DFT results

crystal	method	result
O/Fe(110) system at an applied strain of +8%	PET-MAD (a learned potential)	oxygen adsorption energy (θ = 1/4 ML) -4.54 eV; O adsorption energy (θ = 1/4 → 1/2 ML) -4.23 eV; E<sub>ads</sub>(O) from 1/2 to 1 ML -3.24 eV; perpendicular O vibrational frequency at 1/4 ML 409 cm⁻¹
O/Pt(111) system at an applied strain of +2.3%	BEEF-vdW (Quantum ESPRESSO)	oxygen adsorption energy (θ = 1/4 ML) -1.27 eV; O adsorption energy (θ = 1/4 → 1/2 ML) -0.811 eV; adsorption-induced work-function shift ΔΦ at θ = 1/4 ML 0.21 eV; perpendicular O vibrational frequency at 1/4 ML 397 cm⁻¹
elementary hydrogen diffusion step from O to O past Sc occupying the Si(IV) position in noncrystalline SiO<sub>2</sub> at an applied strain of +5.0% (structural model A, site 12, Si-O-Si bridges of 123° and 154°)	DFT-HSE06	E<sub>final</sub> − E<sub>initial</sub> for the jump 0.573 eV; hopping barrier 0.825 eV
Si<sub>0.5</sub>Ge<sub>0.5</sub>/amorphous Ti<sub>0.50</sub>(Si,Ge)0.50 interface (sample 12) with P in place of Si at site 2 of layer 3 (neighboring atoms: 2 Ge and 2 Si)	HSE06 with spin–orbit coupling	segregation energy relative to the bulk -0.675 eV; shift in the Schottky barrier for electrons -0.914 eV
As for Si in plane 5 (site 1, with 4 Si as neighbours) at a contact of amorphous Ti0.50Si0.50 on Si, wide sample 1	r2SCAN (VASP, unrelaxed)	segregation energy relative to the bulk -0.27 eV; shift in the Schottky barrier for electrons -0.389 eV
O/V(110) system at an applied strain of +2%	HSE06 (our DFT code, free layers: 2, layers: 4)	oxygen adsorption energy (θ = 1/4 ML) -5.59 eV; O adsorption energy (θ = 1/4 → 1/2 ML) -4.70 eV; E<sub>ads</sub>(O) from 1/2 to 1 ML -3.75 eV; adsorption-induced work-function shift ΔΦ at θ = 1/4 ML -0.33 eV
elementary silicon diffusion step along the O–Si⁴⁺–O linkage in model A of the Si(001)–SiO<sub>2</sub> boundary (around site 1, Si–O–Si = 118° and 132°)	PET-MAD (a learned potential)	defect formation energy relative to the atom in c-Si 4.96 eV; E<sub>final</sub> − E<sub>initial</sub> for the jump -0.995 eV
H migration along the Si⁰–Si²⁺–CH<sub>2</sub> pathway (CH<sub>2</sub> in place of O) at the Si(110)/SiO<sub>2</sub> interface (model H, entry 20, Si–Si distance 2.40 Å, Si–O–Si angle 129°) under +3.0% strain	r2SCAN (CP2K, on a learned potential's structure)	E<sub>final</sub> − E<sub>initial</sub> for the jump 0.703 eV; hopping barrier 1.81 eV
(10-11) grain boundary in Ru with vacancies at both the loose site and the tight site in a 3-fold supercell	PET-MAD (a learned potential)	segregation energy per point defect -0.0331 eV; grain-boundary energy γ<sub>GB</sub> 2.20 J m⁻²; volume expansion per unit boundary area 0.561 Å
Sb for Si in plane 4 (site 2, with 1 Ge and 3 Si as neighbours) at a contact of amorphous Ti0.50(Si,Ge)0.50 on Si0.5Ge0.5, sample 9	r2SCAN (VASP, relaxed, spin orbit: False)	segregation energy relative to the bulk -0.261 eV; shift in the Schottky barrier for electrons -0.594 eV; ΔV on dopant incorporation 12.5 Å³
Ru (10-11) grain boundary with substitutional S at the tight site	LDA (SIESTA, unrelaxed, basis: double-ζ polarised)	grain boundary specific resistivity 0.7125 fΩ m²
Σ9(221) Rh GB interstitially co-doped with Cl (position 1) and Si (position 2)	DFT-r2SCAN	segregation energy per point defect -1.39 eV; volume expansion per unit boundary area 1.40 Å; grain boundary specific resistivity 0.774 fΩ m²
oxygen on a monolayer of Ru on Rh on Ru(0001)	PET-MAD (a learned potential)	oxygen adsorption energy (θ = 1/4 ML) -3.88 eV; O adsorption energy (θ = 1/4 → 1/2 ML) -3.49 eV; E<sub>ads</sub>(O) from 1/2 to 1 ML -2.60 eV; perpendicular O vibrational frequency at 1/4 ML 522 cm⁻¹
B hopping along Si⁰-Si²⁺-O at a Si(110)/SiO2 interface, model E (entry 21: Si-Si 2.37 Å, Si-O-Si 134°) with charge +1	DFT-HSE06	formation energy referenced to the atom in crystalline Si and the host in the same charge state 0.965 eV; E<sub>final</sub> − E<sub>initial</sub> for the jump 0.858 eV; hopping barrier 2.19 eV
oxygen on -4.9%-strained Re_ML/Ir/Pd(111)	the mean of r2SCAN and BEEF-vdW	oxygen adsorption energy (θ = 1/4 ML) -3.07 eV; O adsorption energy (θ = 1/4 → 1/2 ML) -2.99 eV; E<sub>ads</sub>(O) from 1/2 to 1 ML -2.71 eV; perpendicular O vibrational frequency at 1/4 ML 569 cm⁻¹; energy of surface–subsurface layer interchange in the presence of chemisorbed O 0.62 eV atom⁻¹
C hopping along O-Si⁴⁺-O at a Si(001)/SiO2 interface, model A (around 31: Si-O-Si 161° and 148°)	DFT-HSE06	E<sub>final</sub> − E<sub>initial</sub> for the jump -0.651 eV; hopping barrier 2.40 eV
Se for Si in the film (site 11, with 8 Ti and 1 Si as neighbours) at a contact of amorphous Ti0.50Si0.50 on Si, sample 25	PET-MAD (a learned potential, unrelaxed)	segregation energy relative to the bulk -1.36 eV
gallium impurity occupying silicon site 4 in plane 4, surrounded by 4 Si, at an amorphous Ti<sub>0.33</sub>Si<sub>0.67</sub> contact on silicon (sample 1)	r2SCAN (VASP, relaxed)	segregation energy relative to the bulk -0.337 eV; shift in the Schottky barrier for electrons 0.663 eV; ΔV on dopant incorporation 0.468 Å³
Sn_Ge on the film side of the a-Ti<sub>0.33</sub>(Si,Ge)0.67/Si<sub>0.5</sub>Ge<sub>0.5</sub> contact (sample 4, site 4, neighbors: 2 Ti + 3 Ge + 1 Si)	a tunnelling model on r2SCAN (VASP, relaxed)	base-10 logarithm of the contact resistivity in Ω·cm² -9.17
Ga_Ge on the film side of the a-Ti<sub>0.50</sub>(Si,Ge)0.50/Si<sub>0.5</sub>Ge<sub>0.5</sub> contact (sample 4, site 3, neighbors: 4 Ti + 2 Ge + 1 Si)	a tunnelling model on r2SCAN (our DFT code, unrelaxed, k points: 4)	base-10 logarithm of the contact resistivity in Ω·cm² -9.09
Σ11(113) GB in Ir with interstitial H (site 2) and substitutional P (compressed site)	PET-MAD (a learned potential)	segregation energy per point defect -0.363 eV; grain-boundary energy γ<sub>GB</sub> -0.489 J m⁻²; volume expansion per unit boundary area 1.24 Å
carbon dopant replacing silicon at film site 3, next to 3 Ni and 2 Si atoms, in sample 3 of an amorphous Ni<sub>0.50</sub>Si<sub>0.50</sub> contact to silicon	r2SCAN (VASP, relaxed)	segregation energy relative to the bulk 0.955 eV; shift in the Schottky barrier for electrons 0.0065 eV; ΔV on dopant incorporation -15.3 Å³
Se in place of Ge in the film of an a-Ti<sub>0.50</sub>(Si,Ge)0.50-on-Si<sub>0.5</sub>Ge<sub>0.5</sub> contact (site 10 of wide sample 7, coordination 3 Ti + 1 Ge + 2 Si)	PET-MAD (a learned potential, unrelaxed)	segregation energy relative to the bulk -1.75 eV
a Σ27(115) grain boundary in Cu with C in hole 2	PET-MAD (a learned potential)	segregation energy per point defect 0.143 eV; volume expansion per unit boundary area 0.493 Å